DFT results

When the Si-Ge pair (Si_Al–Ge_Al) in wurtzite AlN (P63mc) (charge -2, atom: N with 1 Si at 1.65 Å and 2 Al at 1.82 to 1.83 Å, 1.7 Å from the defect) is calculated with HSE06 ΔSCF on r2SCAN geometries (remark: such values missed their lab check), the core-level N 1s binding-energy shift (relative to the perfect crystal) is -1.97 eV.